Computed values

Co on W's site beside a vacancy of S in free-standing monolayer 2H-WS2 by HSE06 → stable charge state at midgap Fermi level 0.00 e, highest thermodynamically stable charge state 1 e, q$_{min}$ (stable charge states) -1 e
Nb on W's site beside N on Se's site in free-standing monolayer 2H-WSe2 by dielectric-dependent range-separated hybrid r²SCAN → stable charge state at midgap Fermi level -1 e, highest thermodynamically stable charge state 0.00 e, q$_{min}$ (stable charge states) -2 e
C on S's site beside a vacancy of S across the layer in free-standing monolayer 2H-MoS2 by r²SCAN+rVV10 → stable charge state at midgap Fermi level 0.00 e
In adatom on free-standing monolayer h-BN by HSE06 (remark: a further charge may be stable; a charge is only barely stable) → stable charge state at midgap Fermi level 0.00 e, highest thermodynamically stable charge state 1 e, q$_{min}$ (stable charge states) -1 e
Ti_Se in free-standing monolayer 1T-PtSe$_{2}$ by rev-vdW-DF2 → stable charge state at midgap Fermi level 0.00 e
C-for-Te substitution in a freestanding 2H-phase MoTe$_{2}$ monolayer by r²SCAN+rVV10 → stable charge state at midgap Fermi level 0.00 e
Li adatom on a freestanding 2H-MoSe$_{2}$ monolayer by HSE06 → stable charge state at midgap Fermi level 1 e, highest thermodynamically stable charge state 1 e, q$_{min}$ (stable charge states) 0.00 e